Computed values

Task: estimate the r2SCAN meta-GGA result for MgPd8Al2 in Immm.
Answer: imaginary part of the interband dielectric function at 0.5 eV 78, imaginary part of the interband dielectric function at 0.75 eV 65, imaginary part of the interband dielectric function at 1 eV 37, imaginary part of the interband dielectric function at 1.25 eV 27, imaginary part of the interband dielectric function at 1.5 eV 24 and imaginary part of the interband dielectric function at 2 eV 18